Simulation summary

An Al atom (bonded to 4 C; one of 2 alike) of gaseous trimethylaluminium dimer (Al2Me6) (isolated molecule) was studied in PBEsol ΔSCF on r2SCAN+rVV10 geometries (remark: its lab check passed, but lacked some of these elements; its calibration, in a metal, may not carry over), where its binding energy Eb of the aluminum 2p3/2 level with respect to the vacuum level on a scale anchored to one measured peak equals 78.85 eV.

Within LAK on r2SCAN geometries, an O atom (bonded to 3 Ga; 2.79 Å from the defect) at an O vacancy (charge +2; the missing O was bonded to 4 Ga; nearest metals Ga at 2.1 Å, Ga at 2.1 Å, Ga at 2.1 Å, Ga at 2.2 Å and Ga at 3.3 Å) in amorphous ternary oxide containing indium and gallium in a mole ratio of 1 to 2 (remark: such values missed their lab check; a learned potential made the glass) is found to have a nuclear quadrupole coupling constant C_Q of ¹⁷O of 6.55 MHz.

the reaction WF2* → WF* + F* on W(110) was studied in rev-vdW-DF2 (remark: this method puts whole depositions too far uphill), where its reaction energy E_rxn, non-interacting separate adsorbates equals 0.23 eV.

the breaking of the Si-O bond in a cluster model of SiO2, Si(OH)2F-OSiH3, on reaction with H3PO4 in the aqueous phase (1 M etchant, 3 more waters treated explicitly, associative channel) was studied in DLPNO-CCSD(T)/CBS//B3LYP-D4 plus ωB97M-V/SMD solvation (remark: this method missed its lab check), where its Gibbs energy change ΔG for forming the prereaction complex from the separated reactants at 25 °C equals 23.3 kJ mol⁻¹, its Gibbs free energy of the first transition state (Si-O bond formation) relative to the separated reactants at 25 °C equals 47.4 kJ mol⁻¹, its ΔG(INT) vs. separated reactants (adduct, 25 °C) equals 46.9 kJ mol⁻¹, its ΔG(separated reactants → TS2) for Si–O bond cleavage with transfer of hydrogen at 25 °C equals 81.2 kJ mol⁻¹ and its Gibbs free energy of the product complex relative to the separated reactants at 25 °C equals 30.6 kJ mol⁻¹.

the gas-phase reaction HfI4 + HOSiH2OSiH2OH → Hf(OSiH2OSiH2OH)I3 + HI (path: proton relay through the neighboring OH; second reactant: a molecular model of a pair of neighbouring silanols; surface modeled: silica) was studied in r2SCAN-D4//ωB97X-D3(BJ) (remark: not checked against measurements; the direct proton transfer may be lower), where its 298 K enthalpy of the transition structure for elementary step 1 of 2 on the singlet PES relative to infinitely separated reactants equals -23.7 kJ mol⁻¹.

Within PBEsol, 4-atom tungsten cluster on the (111) surface of rhodium (lowest-energy 2D structure, lying flat) is found to have a minimum W–W distance within the cluster of 2.50 Å, a nearest-neighbour distance to surface Rh of 2.48 Å, a cluster net charge from Bader analysis of 1.59 e, a μ_spin(cluster), Hirshfeld of 0.0 μB and a cluster–substrate binding energy excluding the relaxation of the detached cluster (positive = bound) of 15.36 eV.

Within HSE06 on r2SCAN geometries, an O atom (bonded to 4 In at 2.14 to 2.28 Å) in amorphous InGaZnO_x (In/Ga/Zn molar ratio 4/2/3) (non-defective cell, melt-quench realization 4) (remark: such values missed their lab check; a learned potential made the glass) is found to have a nuclear quadrupole coupling constant C_Q of ¹⁷O of 2.28 MHz.

Interstitial Fe in rutile SnO2 (space group P42/mnm) (charge +3, 5 unpaired electrons, no free-carrier scattering, 1e20 defects/cm³, 300 K, relaxation-time approximation) was studied in HSE06 (partly with r2SCAN force constants) + T-matrix and Boltzmann transport (remark: the same calculation in r2SCAN missed its lab check on dopants that give free carriers; the defect's scattering is probably a little low; leaves out scattering by the defect's spin or reorientation), where its phonon frequency at 50% cumulative lattice thermal conductivity equals 2.2 THz and its MFP below which phonons contribute 50% of the lattice thermal conductivity equals 88 nm.

perovskite SrTiO3 with 3 Ba for Sr in 4 formula units (lowest arrangement found, (110) film at -2% biaxial strain, space group Pmm2, pseudocubic axes a ≤ b) was studied in PBEsol (remark: not checked against measurements; for one orientation of the dopants; omits the quantum motion that keeps real SrTiO3 non-polar; includes local shifts around the defects), where its avg. Ti polar shift ∥ a equals 0.098 Å, its mean Ti polar displacement ⟨ub⟩ equals 0.098 Å and its site-averaged Ti polar displacement δc equals 0.000 Å.

Within r2SCAN+rVV10, the reaction Hf(OtBu)4 → Hf(OtBu)3* + OtBu* (Hf(OtBu)4 = tetrakis(tert-butoxo)hafnium) at a full inhibitor layer of butanal (bound by butanal → C4H7O* + ½ H2; 3.8 per nm²), less one molecule per cell, on clean Ru(0001) surface (A = 1.57 nm² per cell) (remark: not checked against measurements; the inhibitors move aside, over an unknown barrier) is found to have a ΔEr for forming the adsorbed products from the non-interacting reactants of -0.43 eV.

Within rev-vdW-DF2, the band of the O-H stretch of hydrogen-bonded OH bonded to two Hf (2 modes per cell) at the reacting site before the step O-H* + HfCl4 → O-HfCl3* + HCl on hydroxylated m-HfO2(-111) surface (OH coverage: 2.3 nm⁻² terminal, 2.3 nm⁻² bridging) (in-plane cell area of 1.3 nm²) is found to have a mean bond length ⟨r⟩ of the stretching bonds of 1.012 Å.

Within HSE06 on r2SCAN geometries, a Ga atom (bonded to 5 O; 3.96 Å from the defect) at interstitial H (charge -1; as H on metal; nearest metals Ga at 1.8 Å, Zn at 1.9 Å, In at 2.0 Å, Ga at 3.3 Å and Zn at 3.7 Å) in amorphous InGaZnO_x (In/Ga/Zn molar ratio 2/2/1) (remark: such values missed their lab check; a learned potential made the glass; usually not the lowest form at this charge) is found to have a C_Q(⁷¹Ga) of 16.2 MHz.

a free-standing (0001) film of 3 cation layers cut from wurtzite (P63mc) GaN (2×2 cell, with 3 × (F⁻ added on the positive face and H⁺ added on the negative face) per 35 Å² cell) was studied in r2SCAN+rVV10 (remark: not checked against measurements), where its effective coordination number in cation layer 1, counted from the positively polarized surface equals 4.2, its effective coordination number in cation layer 2, counted from the positively polarized surface equals 4.0 and its effective coordination number in cation layer 3, counted from the positively polarized surface equals 4.0.

Within binary-encounter-Bethe (BEB) theory on Hartree-Fock orbitals with an ωB97M-V threshold, gaseous SbMe2(NHMe) (name: dimethyl(methylamido)antimony) (remark: not checked against measurements) is found to have a maximum total electron-impact ionization cross section of 15.8 Å² and an electron energy at the ionization cross section maximum of 68 eV.

Within PBE0-D3(BJ)//ωB97X-D3(BJ), the gas-phase dissociative electron attachment e⁻ + Ti(NMe2)2(OH)2 → Ti(NMe2)2(OH)⁻ + OH (remark: not checked against measurements; a ground state's spin is unsure) is found to have a minimum energy thermochemically required for the reaction at 0 K of 4.75 eV.

the reaction Al(CH3CH(CH2)CH3)3F* → Al(CH3CH(CH2)CH3)3* + F* on Al/Ir-terminated IrAl(110) was studied in harmonic transition-state theory on r2SCAN+rVV10//rev-vdW-DF2 (remark: the same calculation in rev-vdW-DF2 missed its lab check on barriers; the barrier may be far too high, as the path may not begin at the reactant's lowest pose), where its log10 of the backward rate constant in site⁻¹ s⁻¹ at 300 °C and unit coverages equals 8.9.

the reaction MoF* → Mo* + F* on Si-terminated tetragonal MoSi2(112) precovered with 12.1 F per nm² (in-plane cell area 1.24 nm²) was studied in r2SCAN+rVV10//rev-vdW-DF2 (remark: the same calculation in rev-vdW-DF2 missed its lab check on clean surfaces' barriers; the surface itself rearranges; the barrier may be too high, as the path starts above the reactants' lowest state; the layer rearranges into a higher form than its reference, and a lower one may exist; may include a further rebuilding of the surface), where its activation barrier relative to the adsorbed reactant equals 2.25 eV.

Within r2SCAN+rVV10, the reaction Si-O + H2S → Si-SH + H-O of one molecule with one Si-O bond in low-k organosilicate glass (SiCOH) with a 2:3 CH3:Si ratio (Si27C18O45H54 supercell) (single typical site: bond length 1.62 Å, Si under attack with 3 O and 1 C neighbors, departing O with 2 Si neighbors and a bond angle of 150°) (remark: barely checked against measurements; the glass is a bond-switching model; probably about 0.2 eV too low, to judge by coupled cluster on molecules) is found to have a transition state energy ETS (referenced to the free gas and pristine glass) of 1.86 eV and an activation energy Ea from the lowest-energy pre-reaction state at the bond of 2.21 eV.

an antiparallel bilayer of HfS2 on GaS sliding from AbbA BaC to AbbA CbA stacking (stacking notation starts at the bottom, capitals mark anions, common in-plane lattice imposed on the layers) was studied in LDA (remark: not checked against measurements; the LDA lacks long-range dispersion), where its interlayer binding energy (in AbbA CbA stacking) equals 10.93 meV/Å².

the gas-phase dissociation GaMe(OMe)2⁻ → Ga(OMe)2 + CH3⁻ was studied in ωB97M-V//ωB97X-D3(BJ) (remark: not checked against measurements), where its energy change on dissociation at 0 K equals 3.49 eV.

Within rev-vdW-DF2, the midpoint geometry between the AbA-BcB and AbA-CaC stacking orders of R-type bilayer WSe2 (bottom-up stacking notation, uppercase anions, clamped-ion calculation with symmetric dual-gate doping and 300 K carriers) (remark: not checked against measurements) is found to have a change in electronic free energy on switching from AbA BcB stacking at a fixed doping of 3×10¹³ holes per square centimetre of 17.21 meV per unit cell, a change in electronic free energy on switching from AbA BcB stacking at a fixed doping of 1×10¹³ holes per square centimetre of 16.77 meV per unit cell, a change in electronic free energy on switching from AbA BcB stacking at a fixed doping of 0.3×10¹³ holes per square centimetre of 16.52 meV per unit cell, an electronic free energy relative to AbA BcB stacking with no carriers of 16.40 meV per unit cell, an electronic free energy Fel referenced to AbA BcB stacking at a sheet electron density of 0.3×10¹³ cm⁻² of 16.41 meV per unit cell and an electronic free energy Fel referenced to AbA BcB stacking at a sheet electron density of 1×10¹³ cm⁻² of 16.40 meV per unit cell.

An In atom (with a share of the trapped electrons; neighbours O at 2.10, 2.12, 2.21, 2.30 and 2.40 Å; nearest metal In at 2.80 Å; 2.69 Å from the defect) at interstitial H (charge -1; as a hydroxyl; nearest metals In at 2.7 Å, In at 2.7 Å, In at 2.7 Å, In at 2.8 Å and In at 2.9 Å) in amorphous ternary oxide containing indium and gallium in a mole ratio of 3 to 1 was studied in HSE06 on r2SCAN geometries (remark: such values missed their lab check, which had only other elements; a learned potential made the glass; it may ionize in a larger cell; metals trap two of the electrons, and in HSE06 such forms are almost never as stable as charge +1; the sign means little, as η is near 1), where its ¹¹⁵In NQCC (C_Q) equals 249 MHz and its asymmetry parameter of the nuclear quadrupole interaction equals 0.93.

Within r2SCAN+rVV10, the reaction Al-O + H2S → Al-SH + H-O of one molecule with one Al-O bond in a-Al2O3 (breaking one 1.77 Å bond, chosen for its low saddle-point energy, between an attacked Al with 4 O ligands and a leaving O linking 3 Al at 91° and 138° to the bond) (remark: a learned potential made the glass; other bonds change too; the attacked bond doesn't fully break) is found to have a zero-point energy correction to the transition-state energy relative to the free gas and the empty glass of 0.03 eV and a ΔZPE of reaction (vs. free molecule + bare glass) of 0.17 eV.

Within r2SCAN+rVV10, thiophene adsorbed on TiN(111), with a full layer of NH in the places of the next N (adsorbed without dissociation, 1.08/nm²) (remark: an idealized termination) is found to have a shortest nonbonded distance from S of the adsorbed species to H of the substrate surface of 2.76 Å.